Calculated properties

Formula & Symmetry & Theory & Result \\
\hline
tetragonal Zr3Ge2O10 & I41/a, no. 88 & DFT (r2SCAN) & shear modulus μ 85 GPa; Young's modulus 226 GPa \\
triclinic Mg3Ga4Al2Te12 & P1, no. 1 & DFT (r2SCAN) & volumetric mass density 4.40 g/cm³; decomposition energy (negative if stable) 13 meV atom⁻¹; E_coh 3.05 eV atom⁻¹ \\
monoclinic Mg7Hg7ZnTcSe8S8 & Pm, no. 6 & r²SCAN+rVV10 & net magnetic moment μ 0.16 μB per atom \\
tetragonal FeGa & P4/mmm, no. 123 & DFT (r2SCAN) & volumetric mass density 8.10 g/cm³; decomposition energy (negative if stable) 17 meV atom⁻¹; E_coh 3.85 eV atom⁻¹; electronic DOS g(EF) 0.21 per eV per atom \\